AuTe2Cl (space group Cmcm) / r2SCAN+rVV10 / gold electric field gradient (V$_{zz}$) 20.8 ×10²¹ V/m² / asymmetry parameter of the electric field gradient at Au 0.38 / magnitude of the Au quadrupole coupling constant 275 MHz / highest NQR transition frequency for Au 141 MHz
Cu6AuSi (space group P-6m2) / DFT-r2SCAN / gold electric field gradient (V$_{zz}$) -0.16 ×10²¹ V/m² / asymmetry parameter of the electric field gradient at Au 0.00 / magnitude of the Au quadrupole coupling constant 2.07 MHz / highest NQR transition frequency for Au 1.03 MHz